| formula | symmetry | case | method | remark | result |
|---|---|---|---|---|---|
| cobalt cluster (n = 5) on a bare IrO2(110) substrate | - | without surface reaction | r²SCAN+rVV10 | this method missed its lab check; may include a change of the surface itself; the thin slab distorts | heaped or upright form energy, taken relative to the flat-lying form 0.19 eV |
| C-type Y2O3 | - | vacancy-Ca pair (V_O–Ca_Y), charge 0, spin 1/2, on the Y site with 6 O at a mean 2.28 Å, about C1 symmetry, nucleus: O with 4 Y at 2.22 to 2.36 Å, 2.22 Å from the atom with the most spin | r²SCAN on HSE06 geometries | - | oxygen-17 quadrupole coupling constant (QCC) 0.90 MHz; local spin population from Voronoi analysis 0.048 electrons |
| 4H-SiC | - | N-Be pair (N_C–Be_Si), 4H polytype, charge 0, spin 1/2, on the hexagonal site of C and the hexagonal site of Si, about Cs symmetry, nucleus: Be with 2 C at 1.81 to 1.82 Å and 1 N at 1.89 Å, part of the defect, 2.22 Å from the atom with the most spin | PBEsol on HSE06 geometries | the sign means little, as η is near 1 | ⁹Be quadrupole coupling constant 1.12 MHz |
| bare monoclinic ZrO2(-111) substrate | - | ordered monolayer of the carboxylic acid C7HF5O2 (R-COOH → RCOO* + H*, R = pentafluorophenyl, H* on a surface anion), 3.38 molecules per square nanometre, with 3 in the computational cell | optB88-vdW on rev-vdW-DF2 geometries | not checked against measurements | energy change per molecule on reaction of the gas with the uncoated surface (negative if energy is released) -2.92 eV |
| reaction Ti(N(CH3)2)2Cl2* → Ti(N(CH3)2)Cl2* + N(CH3)2* on Si-terminated C54-TiSi2(111) precovered with 13.9 H per nm² | - | surface cell area 1.36 nm² | r²SCAN+rVV10//rev-vdW-DF2 | the same calculation in rev-vdW-DF2 missed its lab check on clean surfaces' barriers; the surface itself rearranges; the layer rearranges into a higher form than its reference, and a lower one may exist; may include a further rebuilding of the surface; getting through the layer probably has a higher barrier | transition-state energy relative to the adsorbed reactant 0.18 eV; apparent activation energy relative to the gas-phase reactant -0.51 eV |
| RhSi | Pnma, no. 62 | Cl at a vacancy trap on the Rh sublattice, 4 Si and 1 Rh around the Cl atom, energy to form the vacancy counted, Cl2 gas as the Cl source, removed Rh placed in a pure Rh reservoir | r²SCAN+rVV10 on rescaled r²SCAN geometries | not checked against measurements | heat of solution without zero-point correction 4.05 eV; solution energy E_sol with r²SCAN ZPE 4.08 eV |
| Zr–O scission reaction between HF and a water-solvated zirconium silicate cluster (ZrF3-OSi(OH)3) | - | with 3 extra explicit water molecules and 1 M etchant, route where the new group first attaches to the metal | ωB97M-V/SMD//B3LYP-D4 | this method missed its lab check; the metal has fewer neighbors than in many solids, so may react far more easily than its film; the metal may hold too few waters; ωB97M-V's barriers on metals are below measured ones; forms with a further bridge, which can be much lower, were left out | gas-phase electronic contribution to ΔG‡ at 25 °C 90.9 kJ mol⁻¹; continuum solvation component of the Gibbs free energy barrier at 25 °C -62.0 kJ mol⁻¹; ΔZPVE term in ΔG‡ (25 °C) 1.1 kJ mol⁻¹; thermal enthalpy part of the Gibbs energy barrier at 25 °C -0.1 kJ mol⁻¹; entropic component of the activation free energy (−TΔS, 25 °C) 1.0 kJ mol⁻¹ |
| ZnInGaO4 | R3m, no. 160 | Co on the In site (Co_In), ordered configuration, +1 charge state, spin moment 1 μB, carrier scattering excluded, defect density 1e20 cm⁻³ | r²SCAN + T-matrix and Boltzmann transport | this method missed its lab check on dopants that give free carriers; the defect's scattering is probably a little low; leaves out scattering by the defect's spin or reorientation; the change in the bonds probably reaches beyond the atoms calculated; the real, disordered material conducts heat much less well | κL (⊥ c, 300 K) 24.1 W/mK; c-axis lattice thermal conductivity κL at 300 K 16.0 W/mK |
| Ti[N(CH3)2]4 adsorbed on the clean (111) surface of Al | - | adsorbed without dissociation, 0.91/nm² | r²SCAN+rVV10 | this method missed its lab check; partly dissociated, with a bond stretched by over 18% | adsorption energy (negative if bound) -1.30 eV |
| amorphous In-Ga-Zn oxide (In:Ga:Zn = 1:4:1) | - | O atom (of a hydroxyl; neighbours Ga at 1.89 Å (which has 4 O), In at 2.35 Å (6 O), Zn at 2.38 Å (5 O); H at 0.970 Å; 0.97 Å from the defect) at interstitial H (charge +1; as a hydroxyl; nearest metals Ga at 2.4 Å, In at 2.7 Å, Ga at 3.0 Å, Zn at 3.1 Å and Ga at 3.4 Å), 1 eV broadening, energy scale calibrated to ZnO's measured peak | LAK with a full core hole on r²SCAN geometries | such values missed their lab check; a learned potential made the glass | leading-edge position of the O K-edge XAS at σ_abs = 0.25 Mb 533.67 eV; centroid energy of the O K-edge absorption spectrum between 528 and 548 eV 539.39 eV; O K-edge XANES peak energy (peak 1 of 3) 535.6 eV; energy of the 2nd of 3 maxima in the oxygen K-edge X-ray absorption spectrum 539.8 eV; position of the 3rd of 3 oxygen K-edge X-ray absorption peaks 546.5 eV |
| amorphous MgAl2O4 | - | one triplet O2 molecule, at one cell's bottleneck, in a ring of 5 Al and 5 O atoms, centred 1.21 Å from the nearest atom of the undisturbed glass, closest contact O to Al 2.15 Å | r²SCAN+rVV10 | a learned potential made the glass; bonds of the glass change; the search can miss sites where the gas takes an electron or reacts; for the intact gas, which may also react with the glass; the gas is partly an ion, which semilocal DFT favours; a lower path may be missing | site-to-site jump distance across the barrier 2.8 Å; max net atomic shift over the hop (glass atoms only) 0.8 Å; migration energy Em for that individual jump from its shallower side, computed with coarser settings 0.23 eV; barrier height of that single hop above the lower of its two minima, at coarser numerical settings 0.56 eV |
| HfO2 (polar orthorhombic Pca2₁) doped with Tb on 6.25% of the cation sublattice and charge-balanced by vacancies on 1.56% of O sites | - | unstressed, one Hf30Tb2O63 special quasi-random structure, single-domain, long axis labelled 1, positive 3 along the polarization relative to the fluorite parent phase | HSE06 | not checked against measurements | C44 92 GPa; C55 78 GPa; C66 119 GPa |
| 2-atom palladium cluster supported on monolayer HfS2 in the 1T phase | - | minimum-energy configuration found, non-reacted with the surface | r²SCAN+rVV10 | this method missed its lab check; rests on an intact structure that is metastable against reacting with the surface; this method wrongly makes the bulk metal magnetic | ΔE per atom relative to bulk metal 1.05 eV |
| unmodified RuAl (110) surface | - | ordered monolayer of the alcohol C12H26O (R-OH → RO* + ½ H2, R = dodecyl) | BEEF-vdW on rev-vdW-DF2 geometries | not checked against measurements; r2SCAN+rVV10's magnetism here may be an artefact; a small difference, which magnifies errors | differential reaction energy per molecule from 3.19 to 3.99 molecules/nm² (negative = favorable) -1.9 eV; differential reaction energy per molecule from 3.99 to 5.32 molecules/nm² (negative = favorable) -0.6 eV |
| β-Ga2O3 | - | vacancy-N pair (V_Ga–N_O), with the Ga site 4-coordinated by O (⟨d⟩ = 1.84 Å) and the O site 3-coordinated by Ga (⟨d⟩ = 1.87 Å), net spin moment 0 μ_B at q = +2, 1 μ_B at q = +1 | HSE06 + one-dimensional multiphonon theory | one charge is never the lowest (negative U); the same atoms are lower as another defect; it has rearranged away from the named sites; the host also self-traps holes; the repulsion is overstated; depends on where the coupling is taken; such values missed their lab check badly, and real capture can be far faster | direct nonradiative multiphonon hole capture cross section at T = 300 K, initial charge state +1 3.2e-22 cm²; direct nonradiative multiphonon hole capture cross section at T = 150 K, initial charge state +1 4.2e-24 cm²; direct nonradiative multiphonon hole capture cross section at T = 450 K, initial charge state +1 3.6e-21 cm²; hole capture coefficient Cp at 300 K by direct multiphonon capture, initial charge state +1 1.9e-15 cm³/s; Ea of the hole-capture cross-section σp(T) around 300 K (initial charge state q = +1) 0.16 eV |
| gaseous GeF4(PH3) | - | name: tetrafluoro(phosphine)germanium | binary-encounter-Bethe (BEB) theory on G0W0 levels//ωB97X-D3(BJ) | not checked against measurements | incident electron energy at maximum ionization cross section 97 eV |
| short-circuited Ru(0001)/wurtzite Al0.67Sc0.33N(0001)/Ru(0001) capacitor | - | 8 cation planes thick, ordered alloy with zigzag chains of the rarer cation, hcp Ru strained to fit the film, abrupt single-domain model, with 2/3 N added for each outermost cation at its top interface, polarized toward the top interface | TASK on r²SCAN+rVV10 geometries | not checked against measurements | normal component of the electric field within the film (negative if directed against the polarisation) 4.1 MV/cm |
| freestanding (111)-oriented ZrO2 thin film 6 cation layers thick, cut from the ferroelectric orthorhombic Pca2_1 phase | - | c-axis polarization, 1×2 cell (92 Å²) containing 1 O vacancy and 2 Y in place of Zr, the dopants in the outermost cation plane on the P− side, with 2 OH⁻ adsorbed on P+ and 2 H⁺ on P− | r²SCAN on r²SCAN+rVV10 geometries | not checked against measurements; includes a lasting rearrangement of the host | solution energy relative to bixbyite Y2O3 and monoclinic ZrO2 -0.596 eV per Y |
| Cl at the (10-13)[1-210] symmetric tilt grain boundary in hcp Ru | - | 1.5 solute atoms per nm² | r2SCAN | this method missed its lab check | minimum segregation energy over all sites, relative to the most stable bulk Ru site (negative if bound) -1.41 eV |
| a-In–Ga–Zn–O with cation ratio In:Ga:Zn = 1:1:2 | - | Ga atom (bonded to 4 O; 3.98 Å from the defect) at an O vacancy holding one H (charge +1; as H on metal; the missing O was bonded to 1 In and 2 Zn; nearest metals Zn at 1.9 Å, Zn at 1.9 Å, In at 2.8 Å, Ga at 3.2 Å and Ga at 3.4 Å) | LAK on r²SCAN geometries | such values missed their lab check; a learned potential made the glass | ⁷¹Ga quadrupole coupling constant (C_Q) 11.9 MHz |
| H-terminated Ge(111) (one H per surface Ge atom) | - | etch step (*Ge)2GeCl2 + HCl(g) → (*Ge)GeCl3 + *GeH (HCl breaking the Ge-Ge back bond; once the site has reacted with 1 HCl), 1.25 nm² surface cell | RPBE//r²SCAN+rVV10 | not checked against measurements | adsorption energy E_ads before reaction (negative = exothermic) -0.01 eV; energy of the product state with respect to the non-interacting reactants 0.33 eV |
| monoclinic HfO2 | - | vacancy-Sc pair (V_O–Sc_Hf), O site (4 × Hf, 2.14–2.25 Å), q = -1 | r2SCAN | such values missed their lab check | initial-state O 1s core-level shift ΔEB with respect to the perfect crystal for the atom at 2.1 Å from the defect centre -0.39 eV; initial-state O 1s core-level shift ΔEB with respect to the perfect crystal for the atom at 2.2 Å from the defect centre -0.43 eV; initial-state contribution to the O 1s XPS binding-energy shift from the pristine crystal, averaged over 2 atoms 2.3 Å from the defect centre -0.43 eV; initial-state O 1s core-level shift ΔEB with respect to the perfect crystal for the atom at 2.9 Å from the defect centre -0.12 eV; initial-state O 1s core-level shift ΔEB with respect to the perfect crystal for the atom at 3.0 Å from the defect centre -0.43 eV; initial-state O 1s core-level shift ΔEB with respect to the perfect crystal for the atom at 3.1 Å from the defect centre -0.21 eV |
| the reaction Zr(CH3)2Cp2* + H* → Zr(CH3)2(Cp)* + CpH* on Si-terminated ZrSi2(021) (axes c < a < b) | - | - | RPBE//rev-vdW-DF2 | the saddle is only one stage's, and another may be higher; a much lower path may exist; DFT didn't follow the whole path | activation energy Ea (reference: reactants adsorbed separately) 2.80 eV |
| β-Si3N4 | - | Ir on the Si site (Ir_Si), charge -2, spin 1/2, about C1 symmetry, nucleus: Si with 4 N at 1.64 to 1.76 Å, 3.12 Å from the atom with the most spin | r²SCAN on HSE06 geometries | the ground state is unsure; the isotropic part lacks core polarization | isotropic hyperfine constant a(²⁹Si) 7.80 MHz; A_dip(²⁹Si) (A∥ = A_iso + 2A_dip) -1.26 MHz |